DFT results

At the r2SCAN+rVV10 level, CH4O2N2 in P2_12_12_1, #19 shows an average Bader volume of C of 3.8 Å^3, an average Bader volume of H of 2.3 Å^3, an average Bader volume of O of 16.8 Å^3 and an average Bader volume of N of 12.1 Å^3.
According to r²SCAN, the strontium lutetium osmium oxide Sr2LuOsO6 in P2_1/c, #14 has an average Bader volume of Sr of 16.3 Å^3, an average Bader volume of Lu of 11.3 Å^3, an average Bader volume of Os of 10.6 Å^3 and an average Bader volume of O of 13.3 Å^3.
At the r²SCAN level, SrCaCu2H6 in C2/c shows an average Bader volume of Sr of 19.0 Å^3, an average Bader volume of Ca of 13.3 Å^3, an average Bader volume of Cu of 17.4 Å^3 and an average Bader volume of H of 8.9 Å^3.
At the r²SCAN level, the sodium cadmium hafnium oxide Na2CdHfO4 in P2/m, #10 shows an average Bader volume of Na of 8.1 Å^3, an average Bader volume of Cd of 14.5 Å^3, an average Bader volume of Hf of 10.1 Å^3 and an average Bader volume of O of 15.0 Å^3.
At the r2SCAN+rVV10 level, SrCeAsP in R3m, #160 shows an average Bader volume of Sr of 19.7 Å^3, an average Bader volume of Ce of 20.4 Å^3, an average Bader volume of As of 35.7 Å^3 and an average Bader volume of P of 33.8 Å^3.
At the r2SCAN+U level, PdF2-type CoF2 shows an average Bader volume of Co of 9.2 Å^3 and an average Bader volume of F of 11.5 Å^3.
According to r²SCAN, Ta4FeRh intermetallic in P4/mcc, #124 has an average Bader volume of Ta of 16.3 Å^3, an average Bader volume of Fe of 14.7 Å^3 and an average Bader volume of Rh of 17.9 Å^3.
According to r²SCAN, the yttrium rhodium phosphide Y2RhP in Amm2, #38 has an average Bader volume of Y of 15.4 Å^3, an average Bader volume of Rh of 27.2 Å^3 and an average Bader volume of P of 25.8 Å^3.
At the r²SCAN level, Y4Pd2Ga5 intermetallic in P2/m, #10 shows an average Bader volume of Y of 16.1 Å^3, an average Bader volume of Pd of 23.4 Å^3 and an average Bader volume of Ga of 24.4 Å^3.
According to r²SCAN, Hf4PdGa3 intermetallic in Pmm2, #25 has an average Bader volume of Hf of 15.7 Å^3, an average Bader volume of Pd of 23.8 Å^3 and an average Bader volume of Ga of 20.8 Å^3.
At the r²SCAN level, Ti8C3As2N3 in P-3m1, #164 shows an average Bader volume of Ti of 8.4 Å^3, an average Bader volume of C of 12.9 Å^3, an average Bader volume of As of 20.2 Å^3 and an average Bader volume of N of 11.9 Å^3.
At the r²SCAN level, FeNi3 in I4/mmm shows an average Bader volume of Fe of 10.2 Å^3 and an average Bader volume of Ni of 11.1 Å^3.
At the r²SCAN level, Li4SnSiO6 in C2, #5 shows an average Bader volume of Li of 2.9 Å^3, an average Bader volume of Sn of 9.6 Å^3, an average Bader volume of Si of 2.6 Å^3 and an average Bader volume of O of 13.6 Å^3.
According to r²SCAN, HfIr7 intermetallic in Fm-3m, #225 has an average Bader volume of Hf of 10.6 Å^3 and an average Bader volume of Ir of 15.3 Å^3.
According to r2SCAN+rVV10, RbMg2TlBi2 in P4mm has an average Bader volume of Rb of 30.4 Å^3, an average Bader volume of Mg of 8.3 Å^3, an average Bader volume of Tl of 39.3 Å^3 and an average Bader volume of Bi of 56.7 Å^3.
At the r²SCAN level, the calcium platinum germanide Ca2Pt4Ge3 in Cmce, #64 shows an average Bader volume of Ca of 12.6 Å^3, an average Bader volume of Pt of 22.6 Å^3 and an average Bader volume of Ge of 15.2 Å^3.
According to r²SCAN, the strontium nickel gallium germanide Sr2Ni4Ga3Ge in P-4m2, #115 has an average Bader volume of Sr of 17.4 Å^3, an average Bader volume of Ni of 16.8 Å^3, an average Bader volume of Ga of 17.8 Å^3 and an average Bader volume of Ge of 19.6 Å^3.
According to r2SCAN+rVV10, La5AsSe4 in I4/mmm, #139 has an average Bader volume of La of 23.4 Å^3, an average Bader volume of As of 34.8 Å^3 and an average Bader volume of Se of 33.0 Å^3.
At the r²SCAN level, Ba8La intermetallic in I4/mmm, #139 shows an average Bader volume of Ba of 59.3 Å^3 and an average Bader volume of La of 90.0 Å^3.
At the r2SCAN+rVV10 level, Cs3Rb3SrI8 in R-3m shows an average Bader volume of Cs of 41.4 Å^3, an average Bader volume of Rb of 30.7 Å^3, an average Bader volume of Sr of 20.8 Å^3 and an average Bader volume of I of 61.2 Å^3.
According to r²SCAN, YHf3Al8 in R3m has an average Bader volume of Y of 15.6 Å^3, an average Bader volume of Hf of 18.3 Å^3 and an average Bader volume of Al of 17.9 Å^3.
According to r²SCAN, the scandium cobalt silicide ScCoSi2 in Cmcm, #63 has an average Bader volume of Sc of 10.2 Å^3, an average Bader volume of Co of 13.7 Å^3 and an average Bader volume of Si of 15.5 Å^3.
According to r2SCAN+rVV10, C19H18N2 in P-1, #2 has an average Bader volume of C of 10.2 Å^3, an average Bader volume of H of 6.9 Å^3 and an average Bader volume of N of 16.5 Å^3.
At the r2SCAN+U+rVV10 level, the copper palladium fluoride CuPd2F6 in C2/c, #15 shows an average Bader volume of Cu of 9.7 Å^3, an average Bader volume of Pd of 16.0 Å^3 and an average Bader volume of F of 13.0 Å^3.